Simulation summary

At the HSE06 on r2SCAN geometries level, an O atom (neighbours Zn at 2.04 Å (which has 4 O), In at 2.15 Å (5 O), In at 2.18 Å (5 O), In at 2.18 Å (3 O); 2.98 Å from the defect) at an O vacancy with one H 2.5 Å away (charge 0; as H on metal; the missing O was bonded to 3 In; the metals nearest to the vacant site are In at 2.1 Å, In at 2.1 Å, In at 2.2 Å, Zn at 2.9 Å and Ga at 3.5 Å) in melt-quenched amorphous InGaZnO4 (quench rate 3 K/ps) (remark: not checked against measurements; a learned potential made the glass; it may ionize in a larger cell; this form is never the stable one in HSE06) shows an isotropic ¹⁷O hyperfine coupling of -81.5 MHz, a principal ¹⁷O hyperfine value (smallest in size) of -72.3 MHz, a principal ¹⁷O hyperfine value (middle in size) of -73.3 MHz and a principal ¹⁷O hyperfine value (largest in size) of -99.0 MHz.